{"compound": "SiOCH model surface of methylated a-SiO2 (2.8 Si-CH3/nm², 1.4 OH/nm²)", "system": "HfI4 adsorbed, in-plane cell area 1.45 nm²", "method": "transition-state theory on HSE06-D3(BJ)//r²SCAN+rVV10", "remark": "not checked against measurements; one patch of a glass that a learned potential made; the slab may have a lower form", "Arrhenius activation energy of molecular desorption (250 °C) [eV]": 1.17, "log10 of the rate constant of molecular desorption in s⁻¹ (150 °C)": 3.9, "log10 of the rate constant of molecular desorption in s⁻¹ (250 °C)": 6.6, "log10 of the rate constant of molecular desorption in s⁻¹ (350 °C)": 8.4, "log10 of the rate constant of molecular desorption in s⁻¹ (450 °C)": 9.7}